Calculated properties

According to r2SCAN+rVV10, t-Hf0.5Zr0.5O2 (space group P42/nmc) with 3.12% Si on cation sites and 1.56% uncompensated V_O per O site (relaxed lattice parameters and positions (zero stress), one Zr16Hf15SiO63 SQS, no configurational averaging) has a crystal volume per cation-sublattice site of 33.06 Å3.

According to LDA, polar orthorhombic (Pca21) ZrO2 with La on 6.25% of the cation sites and Nb on 6.25% of the cation sites (0 GPa, one Zr28La2Nb2O64 quasirandom supercell, lowest of the unconstrained ferroelectric switching paths found, 32 formula units) (remark: not checked against measurements; its saddle is one of uniform reversal) has a ferroelectric switching barrier of 17.6 meV per formula unit.

According to ωB97M-V/SMD//B3LYP-D4, the first transition state in the aqueous cleavage of the Si-O bond of Si(OH)3-OAs(OH)2 (a cluster model of arsenic-doped oxide) by water (3 further explicit waters, in pure water, associative path; at this point: Si-O forms) has a WBI of the Si–O bond to the leaving group of 0.67, a central Si atomic charge (IAO) of 1.88 e, a leaving-oxygen IAO charge of -0.96 e and a Wiberg bond index of the forming Si–O bond of 0.17.

At the transition-state theory with Eckart tunneling on r2SCAN-D4//ωB97X-D3(BJ) level, the gas-phase ligand exchange SiCl4 + Al(N(CH3)2)3 → SiCl3N(CH3)2 + Al(N(CH3)2)2Cl (remark: not checked against measurements) shows a log₁₀[k_∞(100 °C)/(cm³ molec⁻¹ s⁻¹)] of -17.4, a log₁₀[k_∞(200 °C)/(cm³ molec⁻¹ s⁻¹)] of -17.0, a log₁₀[k_∞(300 °C)/(cm³ molec⁻¹ s⁻¹)] of -16.7 and a log₁₀[k_∞(400 °C)/(cm³ molec⁻¹ s⁻¹)] of -16.4.

According to HISS, O-deficient site (V_O) with 2 H added, close to the a-HfO2/a-InGaZnO4 interface (6.3 Å into the a-InGaZnO4 from interface 1) (remark: one site in one model; includes a wider rearrangement of the stack; the passivant doesn't stay bonded at the defect; not checked against measurements) has an energy required to remove 2 H as free atoms, with E_F at the CBM of amorphous InGaZnO4 of 4.79 eV.

According to HSE06, wurtzite Al0.75Sc0.25N with C on 4.17% of the anion sites and O on 4.17% of the anion sites (stress-free, one quasi-random Al36Sc12C2N44O2 cell) has a c-axis longitudinal speed of sound under open-circuit conditions of 9.19 km/s.

At the PBEsol level, Na and In co-doped wurtzite ZnO (8.33% and 8.33% of cation sites, respectively) (zero stress, one Zn40Na4In4O48 special quasirandom structure (SQS), single-domain) (remark: not checked against measurements; the gap is narrow, which makes responses unsure) shows a stiffness coefficient C11 of 179 GPa, a stiffness coefficient C12 of 110 GPa, a stiffness coefficient C13 of 97 GPa, a stiffness coefficient C33 of 172 GPa and a stiffness coefficient C44 of 33 GPa.

According to PBE0-D3(BJ), the gas-phase reaction CoCp(CO)2 + H2O → Co(OH)(CO)2 + CpH (remark: not checked against measurements; a ground state's spin is unsure) has an enthalpy of reaction at 298 K of 149.4 kJ/mol and a reaction entropy at 298 K and 1 bar of 69 J/(mol K).

According to CCSD(T)//PBE0-D3(BJ), the gas-phase reaction MgCp(OiPr) → MgCp + OiPr (remark: not checked against measurements) has a bond dissociation enthalpy, ΔH_298 of 410.5 kJ/mol.

At the DD-PBE0 on HSE06 geometries level, a v_O-H_i pair in HfSiO4 (I4_1/amd, #141) (charge 0, spin 1/2, about Cs symmetry, nucleus: Si with 4 O at 1.62 to 1.63 Å, 3.6 Å from the atom with the most spin) (remark: this charge is never the stable one) shows a spin density integrated over the atom's Voronoi cell of 0.010 electrons.

At the scalar-relativistic PBE0 level, an isolated pair of neutral Na and Sr atoms (lowest electronic state found, relative to the separate atoms) (remark: not checked against measurements) shows an interaction energy ΔE_int at 0.2 Å of 7994.5 eV, an interaction energy ΔE_int at 0.25 Å of 5011.7 eV, an interaction energy ΔE_int at 0.3 Å of 3278.3 eV, an interaction energy ΔE_int at 0.35 Å of 2234.6 eV, an interaction energy ΔE_int at 0.4 Å of 1586.1 eV and an interaction energy ΔE_int at 0.45 Å of 1166.8 eV.

At the PBEsol ΔSCF on r2SCAN+rVV10 geometries level, an O atom (bonded to Mo) of intact adsorbed MoO2Cl2 on clean monoclinic HfO2(001) slab (adsorption density 0.95 nm⁻²) (remark: not checked against measurements; the surface is metastable, as it has a lower form; partly dissociated, with a bond stretched by over 18%; at best metastable, as a reacted form is lower; a bond of the surface opens) shows an O 1s binding energy minus that of O bonded to Mo in gaseous MoO2Cl2 of -2.04 eV.

At the r2SCAN+rVV10 level, perovskite SrTiO3 with 2 interstitial H and 1 Sr vacancy in 4 formula units (lowest arrangement found, stress-free, space group Cm) (remark: not checked against measurements) shows an average distance from Sr to its bonded neighbors of 2.672 angstrom, a shortest Sr bond length of 2.498 angstrom, an effective CN of Sr atoms of 10.1, a maximum Sr displacement from the ideal position of 0.19 angstrom, an average distance from Ti to its bonded neighbors of 1.929 angstrom and a shortest Ti bond length of 1.827 angstrom.

According to rev-vdW-DF2, the reaction Al(CH3CH(CH2)CH3)(acac)* → Al(acac)* + CH3CH(CH2)CH3* on Al-terminated RuAl(100) (acac: acetylacetonate) has a length of the breaking Al-C bond in the transition state of 2.48 angstrom, an imaginary frequency of the transition state (magnitude, rigid slab) of 41 cm⁻¹, a net adsorbate charge at the transition state from Bader analysis of -1.65 e and a ZPVE correction to the forward barrier height of -0.03 eV.

At the harmonic transition-state theory on RPBE//rev-vdW-DF2 level, W–H bond scission of WH* to W* + H* over W(110) shows a decadic logarithm of the forward rate coefficient in s⁻¹ at 200 °C of 11.8, a decadic logarithm of the forward rate coefficient in s⁻¹ at 300 °C of 12.0, a decadic logarithm of the forward rate coefficient in s⁻¹ at 400 °C of 12.2 and a log10 of the reverse rate coefficient in s⁻¹ per surface site at 300 °C, for unit coverages of the reacting species of 9.7.

According to HSE06 on r2SCAN geometries, an O atom (bonded to 3 In and 1 Zn; 3.76 Å from the defect) at an O vacancy holding one H (charge -1; as H on metal; the missing O was bonded to 1 In, 1 Ga and 1 Zn; nearest metals Ga at 1.8 Å, Zn at 2.1 Å, In at 2.3 Å, Zn at 2.9 Å and Zn at 3.2 Å) in low-density amorphous structure of InGaZnO4 at 5.24 grams per cubic centimetre (remark: such values missed their lab check; a learned potential made the glass; it may ionize in a larger cell; metals trap two of the electrons, and in HSE06 such forms are almost never as stable as charge +1) has an electric quadrupole coupling constant C_Q of the O-17 nucleus of 4.03 MHz.